{"formula": "Nb4Co4Ga2BiSb", "sg": "I-4", "xc": "PET-OMat-S (machine-learned potential)", "Voigt–Reuss–Hill shear modulus [GPa]": 72.17, "Hill-averaged Young's modulus [GPa]": 186.0, "max. Γ phonon freq. (computed cell) [1/cm]": 271.4, "energy relative to the composition-weighted average of Nb2Co2GaSb and Nb2Co2GaBi in their I-42d forms [meV atom⁻¹]": 2.416, "polycrystalline Poisson's ratio ν (Hill average)": 0.289, "longitudinal acoustic velocity (polycrystalline average) [km s⁻¹]": 5.271}
{"formula": "SnNiIn", "sg": "No. 216", "xc": "PET-OMat-S (machine-learned potential)", "Voigt–Reuss–Hill shear modulus [GPa]": 34.61, "Hill-averaged Young's modulus [GPa]": 90.48, "elastic constant C11 [GPa]": 131.2, "elastic constant C12 [GPa]": 51.66, "elastic constant C44 [GPa]": 31.55, "polycrystalline Poisson's ratio ν (Hill average)": 0.307}
{"formula": "Ca6SeTe3S2", "sg": "No. 5", "xc": "PET-OMAD-S (machine-learned potential)", "Voigt–Reuss–Hill shear modulus [GPa]": 30.48, "Hill-averaged Young's modulus [GPa]": 74.70, "max. Γ phonon freq. (computed cell) [1/cm]": 248.5, "energy relative to the composition-weighted average of Ca6SeTe5 and Ca6SeS5 in their C2/m forms [meV atom⁻¹]": 38.30, "polycrystalline Poisson's ratio ν (Hill average)": 0.226, "longitudinal acoustic velocity (polycrystalline average) [km s⁻¹]": 4.691}
{"formula": "AlZn2Nb", "sg": "No. 123", "xc": "PET-OMAD-S (machine-learned potential)", "Voigt–Reuss–Hill shear modulus [GPa]": 81.88, "Hill-averaged Young's modulus [GPa]": 201.3, "elastic constant C11 [GPa]": 223.6, "elastic constant C12 [GPa]": 72.54, "elastic constant C13 [GPa]": 77.88, "elastic constant C33 [GPa]": 211.1}
{"formula": "BiZn3I3", "sg": "No. 6", "xc": "PET-OMAD-S (machine-learned potential)", "Voigt–Reuss–Hill shear modulus [GPa]": 9.08, "Hill-averaged Young's modulus [GPa]": 23.08, "polycrystalline Poisson's ratio ν (Hill average)": 0.271, "longitudinal acoustic velocity (polycrystalline average) [km s⁻¹]": 2.314, "vt (polycrystal) [km s⁻¹]": 1.298, "Debye temperature from elastic constants [K]": 132.0}
{"formula": "Cu4AgRh", "sg": "No. 123", "xc": "PET-OMAD-S (machine-learned potential)", "Voigt–Reuss–Hill shear modulus [GPa]": 43.71, "Hill-averaged Young's modulus [GPa]": 120.2, "elastic constant C11 [GPa]": 215.0, "elastic constant C12 [GPa]": 117.4, "elastic constant C13 [GPa]": 153.2, "elastic constant C33 [GPa]": 165.6}
{"formula": "PdPtLa2P2", "sg": "No. 187", "xc": "SevenNet-l3i5 (machine-learned potential)", "Voigt–Reuss–Hill shear modulus [GPa]": 36.31, "Hill-averaged Young's modulus [GPa]": 97.94, "elastic constant C11 [GPa]": 178.6, "elastic constant C12 [GPa]": 112.2, "elastic constant C13 [GPa]": 71.04, "elastic constant C33 [GPa]": 132.4}
{"formula": "ordered Mg0.25Hg0.75Te", "sg": "No. 215", "xc": "PBEsol", "Voigt–Reuss–Hill shear modulus [GPa]": 12.89, "Hill-averaged Young's modulus [GPa]": 34.92, "elastic constant C11 [GPa]": 50.10, "elastic constant C12 [GPa]": 34.88, "elastic constant C44 [GPa]": 18.35, "polycrystalline Poisson's ratio ν (Hill average)": 0.354}
{"formula": "MgLaZnIn", "sg": "F-43m", "xc": "MACE-MPA-0 (machine-learned potential)", "Voigt–Reuss–Hill shear modulus [GPa]": 19.74, "Hill-averaged Young's modulus [GPa]": 51.73, "elastic constant C11 [GPa]": 73.24, "elastic constant C12 [GPa]": 31.64, "elastic constant C44 [GPa]": 19.06, "polycrystalline Poisson's ratio ν (Hill average)": 0.311}
{"formula": "V2SrO6", "sg": "No. 12", "xc": "PET-OMat-S (machine-learned potential)", "Voigt–Reuss–Hill shear modulus [GPa]": 23.20, "Hill-averaged Young's modulus [GPa]": 61.57, "polycrystalline Poisson's ratio ν (Hill average)": 0.327, "longitudinal acoustic velocity (polycrystalline average) [km s⁻¹]": 5.436, "vt (polycrystal) [km s⁻¹]": 2.755, "Debye temperature from elastic constants [K]": 355.9}
{"formula": "Ti2Nb2Ru", "sg": "R-3m", "xc": "PET-OMat-S (machine-learned potential)", "Voigt–Reuss–Hill shear modulus [GPa]": 45.99, "Hill-averaged Young's modulus [GPa]": 125.7, "elastic constant C11 [GPa]": 209.4, "elastic constant C12 [GPa]": 121.3, "elastic constant C13 [GPa]": 134.5, "elastic constant C33 [GPa]": 218.1}
{"formula": "ordered BaTi0.5Zr0.5O3", "sg": "No. 38", "xc": "PBEsol", "Voigt–Reuss–Hill shear modulus [GPa]": 87.54, "Hill-averaged Young's modulus [GPa]": 217.4, "polycrystalline Poisson's ratio ν (Hill average)": 0.242, "longitudinal acoustic velocity (polycrystalline average) [km s⁻¹]": 6.476, "vt (polycrystal) [km s⁻¹]": 3.779}